Calculated properties

DFT-r2SCAN run on Cu8Pt2Ti (No. 8) finished: density ρ = 11.26 g/cm^3, average nearest-neighbor distance ⟨dNN⟩ = 2.560 angstrom, lattice parameter along the a axis = 8.196 angstrom, unit-cell parameter b = 3.741 angstrom, lattice parameter c = 9.498 angstrom, cell angle beta (conventional cell) = 106.6 degrees
DFT-PBEsol run on Br2ClK (No. 8), Te_Br (3-fold site), 1 out of 16 finished: lattice parameter along the a axis = 10.16 angstrom, unit-cell parameter b = 4.661 angstrom, lattice parameter c = 6.344 angstrom, average distance from the dopant atom to the nearest neighboring atom = 2.540 angstrom, volumetric strain based on volume per atom = 1.239 %
PBEsol+DMFT run on Fe5Hf (No. 216) finished: largest paramagnetic-state d-shell local moment at long times = 2.504 Bohr magnetons, largest instantaneous d-shell magnetic moment = 2.755 Bohr magnetons
DFT (LDA) run on Ag2GaZn8(100) (No. 12), 6.7 Å thick layer finished: workfunction = 4.69 eV
DFT-PBEsol run on As3SbY4 (No. 65), Ge_Sb, 1 out of 4 finished: mean density of states in a window of roughly ±0.4 eV centred on EF = 0.222 states/eV per atom
DFT (LDA) run on Pb7S3SeTe3 (Cm), neutral Te vacancy (site 1 of 3), 42-atom cell, from the pure elements (remark: doubtful: it includes the strain energy of another functional's geometry) finished: ΔEf = 2.27 eV
PET-MAD-S 1.6 (machine-learned potential) run on AgF (No. 194), neutral F_i, 36-site supercell, μ_F at the F-rich limit finished: ΔEf = -1.38 eV
SevenNet-0 (machine-learned potential) run on zinc-blende BP (F-43m), Pt substituting for B, 1 in 27 finished: substitutional energy = 1.24 eV